Ti2VAu [P42/mmc], Zr substituting for Ti, 1 in 16; HSE06 (remark: doubtful: it includes the strain energy of another functional's geometry); substitution energy: 0.47 eV
Ba5Al5Si [P-6m2], La substituting for Ba (5-fold site), 1 in 15; HSE06 (remark: doubtful: it includes the strain energy of another functional's geometry); substitution energy: -0.65 eV
La2Pd6B [R-3m], substitutional C impurity at the B site, 1 out of 4; PBEsol; substitution energy: 2.24 eV
CdI2-type hafnium(IV) telluride, substitutional As impurity at the Te site, 1 out of 18; PET-MAD-S 1.6 (machine-learned potential) (remark: doubtful: it includes the strain energy of another functional's geometry); substitution energy: 0.89 eV
Ti3FeN [Cmcm], substitutional P impurity at the N site, 1 out of 6; SevenNet-0 (machine-learned potential); substitution energy: 2.77 eV
YCuSi [P63/mmc], Al substituting for Si, 1 in 8; HSE06; substitution energy: 1.10 eV
beta-iron disilicide, substitutional W impurity at the Fe site (site 2 of 2), 1 out of 8; AM05 (remark: doubtful: it includes the strain energy of another functional's geometry); substitution energy: 2.25 eV
K2NiF4-type dibarium stannate, substitutional Pb impurity at the Sn site, 1 out of 5; HSE06; substitution energy: 2.89 eV
rutile vanadium(IV) oxide [P4_2/mnm], substitutional Br impurity at the O site, 1 out of 16; PBEsol; substitution energy: 3.82 eV
NbIr [Pmma], substitutional Ga impurity at the Ir site (site 1 of 2), 1 out of 12; r2SCAN-L (remark: doubtful: it includes the strain energy of another functional's geometry); substitution energy: 0.54 eV
Hf2N2O [P2_1/m], substitutional Se impurity at the N site (4-fold site), 1 out of 16; HSE06; substitution energy: 2.31 eV
cubic double perovskite strontium aluminum tantalate, substitutional Rh impurity at the Ta site, 1 out of 4; HSE06 (remark: doubtful: it includes the strain energy of another functional's geometry); substitution energy: 9.81 eV
Pd5AgP [P4/mmm], substitutional Pt impurity at the Ag site, 1 out of 4; rMS-RPBEl (remark: doubtful: it includes the strain energy of another functional's geometry); substitution energy: -0.04 eV
AgAl [Fmm2], substitutional Pb impurity at the Ag site (site 2 of 4), 1 out of 12; PET-OMAD-S (machine-learned potential); substitution energy: 1.47 eV
SnSSe [P6_3mc], substitutional In impurity at the Sn site, 1 out of 8; r2SCAN+D3(BJ); substitution energy: 0.39 eV
Sc4AuZnGa2 [R-3m], substitutional Cd impurity at the Zn site, 1 out of 4; PET-OMat-S (machine-learned potential); substitution energy: 0.29 eV